| Formula | Space group | Case | Functional | Result |
|---|---|---|---|---|
| InB3N2P2 | P-6m2, no. 187 | - | rVV10 | density of states within about 0.2 eV of the Fermi level 0.071 states/eV per atom |
| LiPdGa2 | Fm-3m, no. 225 | +1.6% (001) biaxial strain | PBEsol | density of states within about 0.2 eV of the Fermi level 0.235 states/eV per atom; mean Fermi velocity 10.33 10⁵ m/s; energy relative to the unstrained cell 1.826 meV/atom; mean in-plane stress, positive in tension 1.324 GPa |